r2SCAN meta-GGA predicts that Ag2Ta4O11 (No. 167) (at the lattice parameters of Na2Ta4O11) has an electron effective mass of 0.51 m_e. r²SCAN+rVV10 predicts that MoReTe4 (C2/m) (remark: doubtful: it includes the strain energy of another functional's geometry) has a formation energy per atom of -0.08 eV per atom. MACE-MPA-0 (machine-learned potential) gives TaZnB4 (No. 47) (at the lattice parameters of TaAlB4) a Hill shear modulus of 106.2 GPa and a Young's modulus (Voigt–Reuss–Hill average) of 280.6 GPa. DFT-LDA gives MoReS2Te2 (No. 44) a density of electronic states g(E) within roughly 0.4 eV on either side of the Fermi level of 0.434 states/eV per atom.